Calculated properties

orthorhombic antipolar ZrO2 (space group No. 61, Pbca) containing silicon on 6.25% and titanium on 6.25% of its cation sites, stress-free, one quasi-random Zr28Si2Ti2O64 cell by r2SCAN+rVV10 (remark: not checked against measurements; the monoclinic phase is strongly distorted) -> energy relative to the monoclinic phase 64.2 meV per formula unit